First-principles data

With r2SCAN, we obtain for carbon substituting for oxygen together with added hydrogen near the amorphous Al2O3/amorphous InGaZnO4 interface (0.1 Å into the amorphous InGaZnO4 from interface 2) (remark: one site in one model; one charge is only metastable; the glass itself may hold the carrier; the passivant doesn't stay bonded at the defect; its depth differs with its charge; the same calculation in HSE06 missed its lab check) a thermodynamic charge-state transition energy (+1/0) measured from the valence band top of amorphous InGaZnO4 of 1.84 eV.